Crystal	System	Method	Remark	Shortest bond from adsorbate Cl to surface Al [Å]	Shortest bond from adsorbate Al to surface O [Å]	Largest change in Al-Cl bond length on adsorption [Å]
AlCl3 adsorbed on hydroxylated α-Al2O3(0001), with 5.1 terminal OH and 5.1 bridging OH per nm²	undissociated, 0.73 molecules/nm²	r2SCAN+rVV10	a bond of the surface opens	2.37	1.86	0.312